rhombohedral Sn2AgIrHf2 (space group R3m, No. 160), -0.8% uniaxial deformation along [1-100]
functional: LDA
mean ε_trans: 0.247 %

ferroelectric lithium niobate, -0.5% uniaxial deformation along [1-100]
functional: PBE
mean ε_trans: 0.115 %

hexagonal CuMg2 (space group P6222, No. 180), -2% uniaxial deformation along [1-100]
functional: r2SCAN
mean ε_trans: 0.611 %

Sr2ZrRuO6 (space group P4/mmm), -0.5% uniaxial strain along [001]
functional: PBEsol
mean ε_trans: 0.118 %

BaPtSi3 (space group I4mm), -1.5% uniaxial strain along [001]
functional: PBEsol
mean ε_trans: 0.455 %

rhombohedral barium titanate (space group R3m, No. 160), -3% uniaxial deformation along [0001]
functional: PBEsol
mean ε_trans: 0.429 %

trigonal Al2EuSi2 (space group P-3m1, No. 164), +1.5% uniaxial deformation along [0001]
functional: PBE
mean ε_trans: -0.281 %

trigonal TiSiC2 (space group P3m1, No. 156), +4.5% uniaxial deformation along [1-100]
functional: r2SCAN
mean ε_trans: -0.970 %

tetragonal ordered Cd0.5Hg0.5Te (space group P4/mmm, No. 123), -0.75% uniaxial deformation along [001]
functional: LDA
mean ε_trans: 0.155 %

hexagonal CuIr (space group P-6m2, No. 187), -2.25% uniaxial deformation along [1-100]
functional: PBEsol
mean ε_trans: 0.745 %

rhombohedral Bi5Sb3 (space group R3m, No. 160), +0.8% uniaxial deformation along [11-20]
functional: r2SCAN
mean ε_trans: -0.315 %

tetragonal Al4Ni3Pt (space group P4/mmm, No. 123), -3% uniaxial deformation along [110]
functional: PBEsol
mean ε_trans: 1.180 %

rutile hafnium oxide, +2% uniaxial deformation along [110]
functional: PBEsol
mean ε_trans: -0.255 %

15R-zinc sulfide, -0.5% uniaxial deformation along [1-100]
functional: PBE
mean ε_trans: 0.141 %

rhombohedral silver bismuth selenide, +3% uniaxial deformation along [0001]
functional: PBE
mean ε_trans: -0.945 %

Ru3CoAl6 (space group P3m1), -0.5% uniaxial strain along [1-100]
functional: PBEsol
mean ε_trans: 0.150 %